First-principles data

Cl atom loss from gaseous MoCl(NH2) to form Mo(NH2) by ωB97M-V//ωB97X-D3(BJ) (remark: not checked against measurements; a structure keeps a stray imaginary mode) -> bond dissociation energy (BDE) at 0 K 4.45 eV
gas-phase dissociation SiEtCl2 → SiEtCl + Cl by CCSD(T)//ωB97X-D3(BJ) (remark: not checked against measurements) -> bond dissociation energy (BDE) at 0 K 3.32 eV